Computed values

Q: What does PBEsol + Boltzmann transport with a constant mean free path give for Zr3NiO (zirconium nickel oxide) in Cmcm (structure optimized with r2SCAN, axes chosen so that b > c > a) (remark: the same calculation in r2SCAN missed its lab check; a component's sign depends on the scattering that is assumed)?
A: The ordinary R_H (B ∥ a, B → 0, 295 K) is -2.02 ×10⁻¹⁰ m³/C, the low-field ordinary Hall constant at 295 K for a field applied along the b direction (positive if hole-like) is -3.94 ×10⁻¹⁰ m³/C, the ordinary Hall coefficient R_0 in the low-field limit (T = 295 K, H ∥ c, negative for electrons) is 1.03 ×10⁻¹⁰ m³/C and the directional mean of the ordinary Hall coefficient for ω_cτ ≪ 1 at 295 K (R_H < 0 for electrons) is -1.64 ×10⁻¹⁰ m³/C.

Task: estimate the HSE06 + Boltzmann transport with a constant mean free path result for intermetallic Os3Sn7 in Im-3m (r2SCAN-relaxed structure) (remark: the same calculation in r2SCAN missed its lab check).
Answer: ordinary low-field Hall coefficient R_H at 295 K (negative for electrons) 8.90 ×10⁻¹⁰ m³/C

Task: estimate the r2SCAN + Boltzmann transport with a constant relaxation time result for intermetallic CuAu3 in Pm-3m (r2SCAN-relaxed structure) (remark: this method missed its lab check on Hall coefficients for a constant mean free path).
Answer: ordinary low-field Hall coefficient R_H at 295 K (negative for electrons) -0.669 ×10⁻¹⁰ m³/C

Q: What does r2SCAN with spin–orbit coupling + Boltzmann transport with a constant relaxation time give for MAX-phase V2GaC (r2SCAN-relaxed structure) (remark: the same calculation in r2SCAN missed its lab check on Hall coefficients for a constant mean free path)?
A: The ordinary R_H (B ∥ a, B → 0, 295 K) is -3.35 ×10⁻¹⁰ m³/C, the ordinary Hall coefficient R_0 in the low-field limit (T = 295 K, H ∥ c, negative for electrons) is 0.093 ×10⁻¹⁰ m³/C and the directional mean of the ordinary Hall coefficient for ω_cτ ≪ 1 at 295 K (R_H < 0 for electrons) is -2.20 ×10⁻¹⁰ m³/C.

Q: What does LAK + Boltzmann transport with a constant mean free path give for LaIr3Ge2 (lanthanum iridium germanide) in P6/mmm (r2SCAN-relaxed structure) (remark: the same calculation in r2SCAN missed its lab check; so anisotropic that a polycrystal's value can lie far from the mean)?
A: The ordinary R_H (B ∥ a, B → 0, 295 K) is 2.69 ×10⁻¹⁰ m³/C, the ordinary Hall coefficient R_0 in the low-field limit (T = 295 K, H ∥ c, negative for electrons) is -12.5 ×10⁻¹⁰ m³/C and the directional mean of the ordinary Hall coefficient for ω_cτ ≪ 1 at 295 K (R_H < 0 for electrons) is -2.38 ×10⁻¹⁰ m³/C.

Q: What does PBEsol + Boltzmann transport with a constant mean free path give for Lu3Ni7B2 (lutetium nickel boride) in P6_3/mmc (r2SCAN-relaxed structure) (remark: the same calculation in r2SCAN missed its lab check)?
A: The ordinary R_H (B ∥ a, B → 0, 295 K) is -3.83 ×10⁻¹⁰ m³/C, the ordinary Hall coefficient R_0 in the low-field limit (T = 295 K, H ∥ c, negative for electrons) is -2.25 ×10⁻¹⁰ m³/C and the directional mean of the ordinary Hall coefficient for ω_cτ ≪ 1 at 295 K (R_H < 0 for electrons) is -3.30 ×10⁻¹⁰ m³/C.

Q: What does r2SCAN + Boltzmann transport with a constant relaxation time give for intermetallic HgIn in R-3m (r2SCAN-relaxed structure) (remark: this method missed its lab check on Hall coefficients for a constant mean free path)?
A: The ordinary R_H (B ∥ a, B → 0, 295 K) is -0.447 ×10⁻¹⁰ m³/C, the ordinary Hall coefficient R_0 in the low-field limit (T = 295 K, H ∥ c, negative for electrons) is -0.331 ×10⁻¹⁰ m³/C and the directional mean of the ordinary Hall coefficient for ω_cτ ≪ 1 at 295 K (R_H < 0 for electrons) is -0.409 ×10⁻¹⁰ m³/C.

Q: What does HSE06 + Boltzmann transport with a constant mean free path give for BaOs2P2 (barium osmium phosphide) in I4/mmm (r2SCAN-relaxed structure) (remark: the same calculation in r2SCAN missed its lab check; so anisotropic that a polycrystal's value can lie far from the mean)?
A: The ordinary R_H (B ∥ a, B → 0, 295 K) is 5.47 ×10⁻¹⁰ m³/C, the ordinary Hall coefficient R_0 in the low-field limit (T = 295 K, H ∥ c, negative for electrons) is -2.52 ×10⁻¹⁰ m³/C and the directional mean of the ordinary Hall coefficient for ω_cτ ≪ 1 at 295 K (R_H < 0 for electrons) is 2.80 ×10⁻¹⁰ m³/C.